Calculated properties

the gas-phase silylation Mo(CH2CHCH2)Cp(CO)2 + SiHCl3 → Mo(SiCl3)Cp(CO)2 + CH3CHCH2 was studied in ωB97X-D3(BJ), where its reacting Mo-C bond length in reactant 1 equals 2.20 angstrom, its Mayer bond index for the Mo-C bond that reacts in the first reactant equals 1.98, its Hirshfeld charge of Mo in the first reactant equals 0.38 e, its length of the reacting H–Si bond in the second reactant equals 1.47 angstrom and its H–Si Mayer bond order in the second reactant (reacting bond) equals 0.94. the transition state of the gas-phase reaction MoH2Cp2 + Si(CH3)(OSiH3)3 → MoH2(CH3)Cp + Si(OSiH3)3(cyclo[CHCHCHCHCH]) (singlet path, step 1 of 2; second reactant: a molecular model of a methyl; surface modeled: a low-k organosilicate) was studied in ωB97X-D3(BJ), where its d(Mo–C) for the bond broken by the reaction equals 2.16 angstrom, its Mo-C MBO (bond broken on reaction) equals 2.23, its d(Si–C) for the bond broken by the reaction equals 2.03 angstrom, its Si-C MBO (bond broken on reaction) equals 0.66, its Mo-C bond distance (bond that forms during the reaction) equals 2.40 angstrom and its Mo-C Mayer bond order (bond formed by the reaction) equals 0.50. Within ωB97X-D3(BJ), the gas-phase ligand-exchange reaction MoF6 + Ga(CH3)3 → Mo(CH3)F5 + Ga(CH3)2F is found to have a length of the new molybdenum–carbon bond in the first reaction product of 2.11 angstrom, a Mayer bond order of the new Mo-C bond in the first product of 1.10, a net atomic charge of Mo in the first product by Hirshfeld partitioning of 1.07 e, a d(Ga–F) of the new bond in the second product of 1.78 angstrom, a Mayer bond order (MBO) of the newly formed Ga–F bond in the second product of 0.93 and a net charge on Ga in the second product from Hirshfeld population analysis of 0.59 e. the transition state of the gas-phase silylation MoH2(EtCp)2 + SiH4 → MoH2(EtCp)(SiH3) + EtCpH (triplet path; EtCpH: 1-ethylcyclopentadiene) was studied in ωB97X-D3(BJ), where its r(Mo–C) for the bond being broken equals 2.26 angstrom, its Mayer bond order of the breaking Mo–C bond equals 1.15, its r(H–Si) for the bond being broken equals 2.02 angstrom, its Mayer bond order of the breaking H–Si bond equals 0.21, its d(Mo–Si) of the forming bond equals 2.48 angstrom and its Mo–Si Mayer bond order (forming bond) equals 0.80.